DFT results

r2SCAN meta-GGA predicts that SrMg11 in I41/amd, no. 141 has a D(EF) of 0.32 per eV per atom. r²SCAN+U shifted to the HSE06 gap gives Cu2NiF6 in C2/c, no. 15 a refractive index (589 nm, 10° from c) of 1.52, a RI at 589 nm (vibration direction 30° from a) of 1.63 and a refractive index nb at 589 nm of 1.66. r2SCAN meta-GGA predicts that Ca4AgAu3 in I4/mmm, no. 139 has an absorption cross section per unit volume of a small sphere in water from 400 to 700 nm of 42 μm²/μm³ and an absorption cross section per unit volume of a small sphere in water from 700 to 1350 nm of 7.3 μm²/μm³. r²SCAN shifted to the HSE06 gap + spin-orbit coupling predicts that CsTl2Sc3F12 in R-3m has a photon energy hν at the 1 per micron onset of direct absorption of 6.35 eV, a calculated optical absorption onset relative to Eg of 0.22 eV, a photon energy hν at the 10 per micron onset of direct absorption of 6.44 eV, a direct contribution to the absorption coefficient at 589 nm of 0.00 per μm and a maximum theoretical PV efficiency for a 0.5-micrometer-thick absorber (direct absorption only) of 0.0 %.